{"formula": "HgLi2Na2As2", "sg": "P63/mmc, No. 194", "case": "no spin", "xc": "r2SCAN", "B_0 [GPa]": 26}
{"formula": "RbNaBe2O3", "sg": "Pna21", "xc": "r2SCAN+rVV10", "total magnetic moment per atom [μB/atom]": 0.00}